Simulation summary

crystal; case; method; remark; result
CH3CH(CH3)OH on Me-amd-precovered Ru(0001) (3.1 Me-amd/nm²); 1.59 nm² cell, Me-amd: N,N'-dimethylacetamidinate; optB88-vdW//rev-vdW-DF2; the same calculation in rev-vdW-DF2 missed its lab check on clean surfaces; adsorption energy (negative if bound) -0.53 eV
NH2/GaSb(110) adsorption system with a bare substrate; molecular adsorbate, areal density 0.63 nm⁻²; RPBE-D3//r²SCAN+rVV10; the same calculation in r2SCAN+rVV10 missed its lab check; adsorption energy (negative if bound) -1.91 eV
ScCp3 adsorbed on Al/Sc-terminated Al3Sc(111) precovered with 6.9 CH3 per nm²; surface cell area 2.03 nm²; optB88-vdW//rev-vdW-DF2; the same calculation in rev-vdW-DF2 missed its lab check on clean surfaces; adsorption energy (negative if bound) -0.84 eV
ClF3 adsorbed on hydroxylated bixbyite Y2O3(111), with 3.1 bridging OH per nm²; coverage 0.52 per nm², intact; HSE06-D3//r²SCAN+rVV10; "not checked against measurements; at best metastable, as a reacted form is lower in r2SCAN+rVV10"; adsorption energy (negative if bound) -2.13 eV
Hacac adsorbed on Al/Cu-terminated η2-CuAl(001) (axes b < c < a); Hacac: acetylacetone (enol); r²SCAN+rVV10//rev-vdW-DF2; the same calculation in rev-vdW-DF2 missed its lab check; "adsorption energy (negative if bound) -2.57 eV; formation energy (against CH4(g), H2O(g) and H2(g)) 3.46 eV"
HCOOH on clean Pd(111); molecular adsorbate, areal density 0.95 nm⁻²; vdW-DF2; the same calculation in r2SCAN+rVV10 missed its lab check; adsorption energy (negative if bound) -0.46 eV
Ir(C2H4)2(O2C5H7) adsorbed on O-precovered Ir(111) at 7.4 O nm⁻²; 1.61 nm² cell, acac: acetylacetonate; optB88-vdW//rev-vdW-DF2; the same calculation in rev-vdW-DF2 missed its lab check on clean surfaces; adsorption energy (negative if bound) -1.67 eV
RuCp2 adsorbed on hydroxylated α-Al2O3(0001), with 5.1 terminal OH and 5.1 bridging OH per nm²; molecular adsorbate, areal density 0.73 nm⁻²; rev-vdW-DF2//r²SCAN+rVV10; "not checked against measurements; a bond of the surface opens"; adsorption energy (negative if bound) -0.84 eV
CH2CHCHCH2(ads) on HfN(100) with Hf/N termination; -; rev-vdW-DF2; this method missed its lab check; "adsorption energy (negative if bound) -2.38 eV; formation energy (against CH4(g) and H2(g)) 2.39 eV"
Rh(EtCp)(cod) adsorbed on Rh(111) precovered with 5.7 NH per nm²; 1.57 nm² cell, cod: 1,5-cyclooctadiene; RPBE//rev-vdW-DF2; the same calculation in rev-vdW-DF2 missed its lab check on clean surfaces; adsorption energy (negative if bound) 0.47 eV
N* on β-Si3N4(10-10) covered with 4.5 NH2 and 4.5 NH per nm²; adsorbate surface density 0.76 × 10¹⁸ m⁻²; rev-vdW-DF2//r²SCAN+rVV10; "not checked against measurements; at best metastable, as a reacted form is lower in r2SCAN+rVV10; a bond of the surface opens"; "adsorption energy (negative if bound) -1.94 eV; adsorption energy (against half a free N2 molecule) 3.21 eV"
SiH3(NMe2) adsorbed on α-cristobalite SiO2(101) with 4.9 Si-H per nm²; molecular adsorbate, areal density 0.61 nm⁻²; ωB97M-V//r²SCAN+rVV10; not checked against measurements; adsorption energy (negative if bound) -0.39 eV
Mo(CO)6 adsorbed on Mo/Si-terminated tetragonal MoSi2(110); -; r²SCAN+rVV10//rev-vdW-DF2; the same calculation in rev-vdW-DF2 missed its lab check; "adsorption energy (negative if bound) -1.25 eV; formation energy (against Mo(s), CH4(g), H2O(g) and H2(g)) 11.91 eV"
H3Si-N(CH3)2 adsorbed on the bare (110) surface of GaP; molecular adsorbate, areal density 0.80 nm⁻²; HSE06-D3//r²SCAN+rVV10; the same calculation in r2SCAN+rVV10 missed its lab check; adsorption energy (negative if bound) -1.15 eV
N-(trimethylsilyl)dimethylamine on clean Ni(100); molecular adsorbate, areal density 1.04 nm⁻²; r²SCAN+rVV10; this method missed its lab check; adsorption energy (negative if bound) -1.48 eV
C2H4 on GaN(0001) with 75% of top Ga sites capped by NH2 and 25% by NH3; molecular adsorbate, areal density 0.95 nm⁻²; RPBE-D3//r²SCAN+rVV10; "not checked against measurements; the slab has an unscreened polarization field"; adsorption energy (negative if bound) -0.22 eV
RuCl4 adsorbed on Ru/Si-terminated CsCl-type RuSi(110) precovered with 7.2 CH3 per nm²; surface cell area 0.97 nm²; rev-vdW-DF2; "this method missed its lab check on clean surfaces; the surface itself rearranges; the layer rearranges into a higher form than its reference, and a lower one may exist"; "adsorption energy (negative if bound) -1.84 eV; change in adsorption energy from the clean surface (positive if weaker) 2.51 eV"
CO/D0_23-ZrAl3(110) (Al-terminated); -; RPBE//rev-vdW-DF2; the same calculation in rev-vdW-DF2 missed its lab check; "adsorption energy (negative if bound) -0.66 eV; formation energy (against CH4(g), H2O(g) and H2(g)) 2.06 eV"
SiH3(NiPr2) on clean Cu(100); molecular adsorbate, areal density 0.99 nm⁻²; r²SCAN+rVV10; "this method missed its lab check; at best metastable, as a reacted form is lower in r2SCAN+rVV10"; adsorption energy (negative if bound) -1.36 eV
Ni(PF3)4 on Al/Ni-terminated NiAl(110) with 7.3 preadsorbed CH3 per nm²; surface cell area 1.64 nm²; RPBE//rev-vdW-DF2; the same calculation in rev-vdW-DF2 missed its lab check on clean surfaces; "adsorption energy (negative if bound) 0.35 eV; change in adsorption energy from the clean surface (positive if weaker) 0.17 eV"
SiH3(NiPr2) on the bare (0001) facet of hexagonal La2O3; molecular adsorbate, areal density 0.83 nm⁻²; RPBE-D3//r²SCAN+rVV10; not checked against measurements; adsorption energy (negative if bound) -0.73 eV
RhCl3 on MnP-type RhSi(011) (axes b < a < c), Si termination, precovered with 12.6 Si per nm²; surface cell area 1.58 nm²; optB88-vdW//rev-vdW-DF2; "the same calculation in rev-vdW-DF2 missed its lab check on clean surfaces; the surface itself rearranges; the layer rearranges into a higher form than its reference, and a lower one may exist; it may split as it lands; the search may have missed a lower arrangement of the layer"; adsorption energy (negative if bound) -6.02 eV
GaMe3 adsorbed on AlN(10-10), with one NH2 on each top Al and one H on each top N; molecular adsorbate, areal density 1.08 nm⁻²; rev-vdW-DF2//r²SCAN+rVV10; not checked against measurements; adsorption energy (negative if bound) -0.84 eV
InMe3 adsorbed on Si(100)-(2×1), with one Br on each dimer atom; coverage 0.85 per nm², intact; rev-vdW-DF2//r²SCAN+rVV10; "not checked against measurements; at best metastable, as a reacted form is lower in r2SCAN+rVV10"; adsorption energy (negative if bound) -0.40 eV
HI on Al-terminated Al3Ti(110) with 6.4 I atoms per nm² preadsorbed; surface cell area 1.4 nm²; optB88-vdW//rev-vdW-DF2; "the same calculation in rev-vdW-DF2 missed its lab check on clean surfaces; the layer has a lower arrangement that the search missed"; adsorption energy (negative if bound) -0.33 eV
SiH3Cl(ads) on NiSi2(111) (Si-term., 5.2 CH2CHCH2/nm² preadsorbed); surface cell area 1.15 nm²; r²SCAN+rVV10//rev-vdW-DF2; "the same calculation in rev-vdW-DF2 missed its lab check on clean surfaces; the surface itself rearranges; the layer has a lower arrangement that the search missed; the search may have missed a lower arrangement of the layer"; "adsorption energy (negative if bound) -0.31 eV; change in adsorption energy from the clean surface (positive if weaker) -0.01 eV"
SiH4 on Si-terminated NbSi2(10-12) with 5.2 I atoms per nm² preadsorbed; surface cell area 1.53 nm²; r²SCAN+rVV10//rev-vdW-DF2; "the same calculation in rev-vdW-DF2 missed its lab check on clean surfaces; the layer rearranges into a higher form than its reference, and a lower one may exist"; adsorption energy (negative if bound) -0.37 eV
atomic nitrogen adsorbed on the GaAs(110) surface with one OH on each topmost Ga atom and one H on each topmost As atom; adsorbate surface density 0.74 × 10¹⁸ m⁻²; rev-vdW-DF2//r²SCAN+rVV10; "not checked against measurements; the surface is metastable, as it has a lower form; at best metastable, as a reacted form is lower in r2SCAN+rVV10; a bond of the surface opens"; "adsorption energy (negative if bound) -3.57 eV; adsorption energy (against half a free N2 molecule) 1.59 eV"
WF6 adsorbate on hydroxylated monoclinic ZrO2(-111) with surface densities of 2.3 nm⁻² terminal OH, 2.3 nm⁻² bridging OH and 2.3 nm⁻² H2O; molecular adsorbate, areal density 0.75 nm⁻²; rev-vdW-DF2//r²SCAN+rVV10; "not checked against measurements; partly dissociated, with a bond stretched by over 18%; a bond of the surface opens"; adsorption energy (negative if bound) -2.06 eV
CH3OH adsorbed on Mo(110) precovered with 1.1 PhMe per nm²; 1.75 nm² cell; r²SCAN+rVV10//rev-vdW-DF2; the same calculation in rev-vdW-DF2 missed its lab check on clean surfaces; adsorption energy (negative if bound) -0.85 eV
TiI4 on Si-terminated C54 TiSi2(111) with preadsorbed CH3 (8.8 nm⁻²); surface cell area 1.36 nm²; RPBE//rev-vdW-DF2; "the same calculation in rev-vdW-DF2 missed its lab check on clean surfaces; the surface itself rearranges; may include a further rebuilding of the surface"; adsorption energy (negative if bound) 0.15 eV
GaMe3 adsorbed on bare tetragonal SrTiO3(001), SrO-ended; coverage 0.83 per nm², intact; RPBE-D3//r²SCAN+rVV10; "not checked against measurements; the real surface's reconstruction is left out"; adsorption energy (negative if bound) -2.09 eV